formula  space group  theory  lowest ω<sub>opt</sub>(Γ) (< 0 if imaginary) [1/cm]
Al<sub>2</sub>CuNi<sub>2</sub>Ti  Amm2, #38  MACE-MPA-0 (machine-learned potential)  30.34
ordered Ta<sub>3</sub>W<sub>0.5</sub>Mo<sub>0.5</sub>  I4/mmm, #139  SevenNet-l3i5 (machine-learned potential)  54.18
NbAu  P4/mmm  DFT-PBEsol  132.5
Ni<sub>2</sub>Ti<sub>3</sub>Si<sub>4</sub>  C2/m, #12  MACE-MPA-0 (machine-learned potential)  117.2
MoTi<sub>2</sub>HfN<sub>4</sub>  P-3m1, #164  PET-OMAD-S (machine-learned potential)  91.83
copper indium sulfide (CuInS<sub>2</sub>)  Pnma, #62  PET-OMAD-S (machine-learned potential)  17.93
K2ThAu2Te4  C2/m  PET-OMat-S (machine-learned potential)  17.87
Au5Ga2Ge2  C2/m  DFT-PBEsol  39.90